First-principles data

* gaseous Co(NH2)(iPr-amd)⁺, quintet, cation of: amido(N,N'-diisopropylacetamidinato)cobalt: ωB97M-V//ωB97X-D3(BJ) (remark: the triplet is spin-contaminated, so the true gap may differ much; a ground state's spin is unsure) relative electronic energy of the triplet (quintet = 0) 0.04 eV
* gaseous CoF(iPr-amd)⁺, quintet, cation of: (N,N'-diisopropylacetamidinato)fluorocobalt: PBE0-D3(BJ)//ωB97X-D3(BJ) (remark: the triplet is spin-contaminated, so the true gap may differ much; a ground state's spin is unsure) relative electronic energy of the triplet (quintet = 0) 0.07 eV
* gaseous VCpF⁻, quintet, anion of: (cyclopentadienyl)fluorovanadium: PBE0-D3(BJ)//ωB97X-D3(BJ) (remark: the triplet is spin-contaminated, so the true gap may differ much; a ground state's spin is unsure; the ion is at best metastable) relative electronic energy of the triplet (quintet = 0) 0.06 eV